Simulation summary

compound  symmetry  system  functional  result
BeCdSSe  Pmc21  -  GW (G0W0@r2SCAN)  theoretical band gap 3.30 eV
Lu$_3$AlC$_2$F$_4$  Cm, monoclinic  cell parameters taken from Lu$_3$ScC$_2$F$_4$  r²SCAN  mean distance to the nearest neighbour 2.178 Å; mean distance from the Al site to its 6 nearest neighbours 2.320 Å